DFT results

## bixbyite indium oxide (Ia-3, No. 206), W_In-C_O pair, charge +3, on the In site with 6 O at 2.13 to 2.23 Å, atom: W with 1 C at 1.90 Å and 5 O at 1.95 to 2.04 Å, part of the defect
PBEsol ΔSCF on r2SCAN geometries results
remark: such values missed their lab check, which had only other elements; less sure, as charge may have moved towards the hole
W 4f core-level binding energy shift relative to substitutional W on the In site in charge state +3: -1.15 eV